{"compound": "HN(CH3)2 on the silicon-terminated (021) surface of C49-phase TiSi2 (lattice parameters a < c < b)", "method": "detailed balance with unit sticking on r2SCAN+rVV10//rev-vdW-DF2", "remark": "the same calculation in rev-vdW-DF2 missed its lab check on binding energies", "log10(k_des/s⁻¹) at 200 °C": 4.7, "log10(k_des/s⁻¹) at 300 °C": 6.8, "log10(k_des/s⁻¹) at 400 °C": 8.2}
{"compound": "Al-terminated Al3Ta(110) with an adsorbed F atom", "method": "detailed balance with unit sticking on rev-vdW-DF2", "remark": "this method missed its lab check on binding energies", "log10(k_des/s⁻¹) at 200 °C": -44.4, "log10(k_des/s⁻¹) at 300 °C": -34.1, "log10(k_des/s⁻¹) at 400 °C": -26.9}